| Formula | Space group | Case | Functional | Remark | Result |
|---|---|---|---|---|---|
| ZnAl2SnN4 | Pm | +2% biaxial strain in the (001) plane | LDA | - | energy relative to the unstrained cell 10.12 meV/atom; mean in-plane stress, positive in tension 6.806 GPa |
| Sb4Te3 | R-3m | +2.4% uniaxial strain along [0001], other dimensions held | r2SCAN+D3(BJ) | - | energy relative to the unstrained cell 1.734 meV/atom; uniaxial stress, positive in tension 0.707 GPa |
| PtLi7 | Fm-3m, No. 225 | +1% isotropic strain within the (001) plane | MACE-MPA-0 (machine-learned potential) | - | energy relative to the unstrained cell 0.106 meV/atom; mean in-plane stress, positive in tension 0.099 GPa |
| HgZn3STe3 | R3m, No. 160 | +1.5% isotropic strain within the (0001) plane | Stillinger-Weber (force field) | - | energy relative to the unstrained cell 3.663 meV/atom; mean in-plane stress, positive in tension 1.376 GPa |
| SiSn | P4_122, No. 91 | under +5.4% shear between [100] and [001] | PET-OMAD-S (machine-learned potential) | - | energy relative to the unstrained cell 8.051 meV/atom; shear stress 1.773 GPa |
| orthorhombic LaTaO4 | - | under +0.75% shear between [001] and [100] | PBEsol | - | energy relative to the unstrained cell 0.233 meV/atom; shear stress 0.746 GPa |
| Cu2ZnGeTe4 | I-4, No. 82 | +1.5% strain applied along the [001] axis | PBEsol+D3(BJ)+U | - | energy relative to the unstrained cell 0.758 meV/atom; uniaxial stress, positive in tension 0.657 GPa |
| Mn3Zn11 | Immm, No. 71 | -2% isotropic strain within the (001) plane | r2SCAN | doubtful | energy relative to the unstrained cell 7.579 meV/atom; mean in-plane stress, positive in tension -4.224 GPa |
| brookite TiO2 | Pbca, No. 61 | under +2.25% shear between [001] and [010] | PET-OMAD-S (machine-learned potential) | - | energy relative to the unstrained cell 1.294 meV/atom; shear stress 1.771 GPa |
| Ca4Mg4Si3Ge | I4mm, No. 107 | +0.5% isotropic strain within the (001) plane | r2SCAN | - | energy relative to the unstrained cell 0.332 meV/atom; mean in-plane stress, positive in tension 0.502 GPa |
| SnHgZn2S4 | I-42m, No. 121 | -1% isotropic strain within the (001) plane | PET-MAD-S 1.6 (machine-learned potential) | - | energy relative to the unstrained cell 0.679 meV/atom; mean in-plane stress, positive in tension -0.455 GPa |
| FeNi7B4 | Cmm2, No. 35 | under +3% shear between [001] and [010] | PET-OMat-S (machine-learned potential) | - | energy relative to the unstrained cell 2.266 meV/atom; shear stress 2.749 GPa |
| SbGaO2Se | P4mm, No. 99 | +1.5% isotropic strain within the (001) plane | MACE-MPA-0 (machine-learned potential) | - | energy relative to the unstrained cell 4.439 meV/atom; mean in-plane stress, positive in tension 2.750 GPa |
| CuAu5In2 | Pmm2, No. 25 | +2% isotropic strain within the (010) plane | r2SCAN | - | energy relative to the unstrained cell 3.620 meV/atom; mean in-plane stress, positive in tension 1.284 GPa |
| Ga2Al2B3As7 | R3m, No. 160 | -1.5% isotropic strain within the (0001) plane | r2SCAN | - | energy relative to the unstrained cell 5.440 meV/atom; mean in-plane stress, positive in tension -3.146 GPa |
| RbNa5As2 | Immm, No. 71 | +0.5% isotropic strain within the (010) plane | PET-OMat-S (machine-learned potential) | - | energy relative to the unstrained cell 0.154 meV/atom; mean in-plane stress, positive in tension 0.150 GPa |
| TaAs | I4_1md, No. 109 | +1% strain applied along the [100] axis | optPBE-vdW | - | energy relative to the unstrained cell 0.812 meV/atom; uniaxial stress, positive in tension 1.486 GPa |
| PbTi2SnO6 | Amm2, No. 38 | [100] axis strained by -1.5%, remaining dimensions unchanged | r2SCAN | - | energy relative to the unstrained cell 2.318 meV/atom; uniaxial stress, positive in tension -3.245 GPa |
| FePtNi14 | Amm2 | -0.75% biaxial strain in the (100) plane | MACE-MPA-0 (machine-learned potential) | - | energy relative to the unstrained cell 1.809 meV/atom; mean in-plane stress, positive in tension -3.481 GPa |
| B20 CrGe | - | -2% isotropic strain within the (001) plane | MACE-MPA-0 (machine-learned potential) | - | energy relative to the unstrained cell 10.30 meV/atom; mean in-plane stress, positive in tension -6.194 GPa |
| 21R-SiC | R3m | +4.5% shear strain between [1-100] and [11-20] | Tersoff (force field) | - | energy relative to the unstrained cell 11.81 meV/atom; shear stress 8.092 GPa |
| CaReF6 | R-3, No. 148 | -0.8% strain applied along the [0001] axis | PBEsol | doubtful: the cell may not be fully relaxed | energy relative to the unstrained cell -0.337 meV/atom; uniaxial stress, positive in tension -0.124 GPa |
| RuCuAl | Imma, No. 74 | -0.5% strain applied along the [001] axis | PET-OMat-S (machine-learned potential) | - | energy relative to the unstrained cell 0.195 meV/atom; uniaxial stress, positive in tension -0.972 GPa |
| ε-TaN | P-62m, No. 189 | [1-100] axis strained by +3%, remaining dimensions unchanged | r2SCAN | - | energy relative to the unstrained cell 16.70 meV/atom; uniaxial stress, positive in tension 15.58 GPa |
| BaPbSn2O6 | Amm2 | -0.5% biaxial strain in the (001) plane | r2SCAN | - | energy relative to the unstrained cell 0.701 meV/atom; mean in-plane stress, positive in tension -1.328 GPa |
| Ti2CuAl | Pmmm, No. 47 | +3% isotropic strain within the (001) plane | PET-OMat-S (machine-learned potential) | - | energy relative to the unstrained cell 17.10 meV/atom; mean in-plane stress, positive in tension 5.690 GPa |
| Cu4Ag2PdIn3Sn2 | Pm, No. 6 | +2% strain applied along the [001] axis | PET-MAD-S 1.6 (machine-learned potential) | - | energy relative to the unstrained cell 1.445 meV/atom; uniaxial stress, positive in tension 1.246 GPa |
| CsCoS2 | Immm, No. 71 | -0.75% isotropic strain within the (100) plane | PET-OMat-S (machine-learned potential) | doubtful: it relaxed to a cell whose proportions differ from the given one's by over 8% | energy relative to the unstrained cell 0.453 meV/atom; mean in-plane stress, positive in tension -0.321 GPa |
| TiZnAl | P6_3/mmc, No. 194 | +1% strain applied along the [1-100] axis | r2SCAN | - | energy relative to the unstrained cell 0.971 meV/atom; uniaxial stress, positive in tension 2.005 GPa |
| hexagonal Fe3Ge | - | -3.6% isotropic strain within the (0001) plane | PBEsol | doubtful | energy relative to the unstrained cell 43.85 meV/atom |
| Be2Cd3SSe4 | I-4m2, No. 119 | +1.5% isotropic strain within the (001) plane | PET-OMat-S+D3(BJ) (machine-learned potential) | - | energy relative to the unstrained cell 2.060 meV/atom; mean in-plane stress, positive in tension 0.959 GPa |
| In4Ga2AlAs7 | C2, No. 5 | +0.8% isotropic strain within the (001) plane | MACE-MPA-0 (machine-learned potential) | - | energy relative to the unstrained cell 0.903 meV/atom; mean in-plane stress, positive in tension 0.668 GPa |